r2SCAN on r2SCAN+rVV10 geometries run on bare Co(0001), Cl atom (bonded to 3 Co of the surface; one of 2 alike) of reacted MoOCl4 (split into Cl2MoO (on Co) and 2 × Cl (on Co)), coverage 1.19 per nm² (remark: other products may be lower) finished: atoms-in-molecules (AIM) charge on Cl in the ground state = -0.53 e, Bader charge of Cl with the core hole (hole charge included) = -0.04 e, Bader electron gain ΔN of the adsorbate in response to core ionization (overestimates the transferred charge) = 0.60
rev-vdW-DF2 run on the reaction SiF3CH3* → SiF2CH3* + F* on Si-terminated TaSi2(10-12) (remark: not checked against measurements) finished: reaction energy E_rxn, non-interacting separate adsorbates = 0.05 eV